First-principles data

Task: estimate the r²SCAN+rVV10 result for a surface Ti atom (bonded to 6 O; 1.4 Å below the surface's top heavy atom; one of 6 alike) of clean anatase TiO$_2$(101).
Answer: d$_{min}$(Ti–O) 1.84 Å and length of the longest titanium–oxygen bond 2.09 Å